DFT results

Formula	experiment	Functional	a-axis lattice constant [Å]
gray tin (Sn)	a = 6.49 Å (293 K, semiconducting tin)	BEEF-vdW	6.718